Computed values

- RuPt2AgAl4 (R-3m): MACE-MPA-0 (machine-learned potential) VRH shear modulus G 31.89 GPa, E_VRH 90.01 GPa, C11 250.8 GPa, C12 149.8 GPa, C13 117.3 GPa, C33 254.7 GPa
- Y3PS2 (C2/m, #12), C2/m ordering: MACE-MPA-0 (machine-learned potential) VRH shear modulus G 52.84 GPa, E_VRH 131.1 GPa, max. Γ phonon freq. (computed cell) 303.1 cm^-1, energy relative to the ordered Immm structure -4.800 meV/atom, Poisson's ratio (Voigt–Reuss–Hill average) 0.240, speed of sound (longitudinal, polycrystalline) 5.803 km/s
- Ca2InGaN2 (P4mm, #99): SevenNet-0 (machine-learned potential) VRH shear modulus G 28.96 GPa, E_VRH 75.26 GPa, C11 96.34 GPa, C12 40.12 GPa, C13 45.19 GPa, C33 111.9 GPa
- BaSeCl (Immm, #71): PET-MAD-S 1.6 (machine-learned potential) (remark: doubtful: the cell is unstable against strain in DFT) VRH shear modulus G 11.73 GPa, E_VRH 30.73 GPa, Poisson's ratio (Voigt–Reuss–Hill average) 0.309, speed of sound (longitudinal, polycrystalline) 3.221 km/s, aggregate shear-wave velocity VS 1.692 km/s, Debye temperature derived from elastic moduli 173.9 K